Ti2MnPt (No. 123); r2SCAN; high-energy cut-off of the phonon spectrum: 44 meV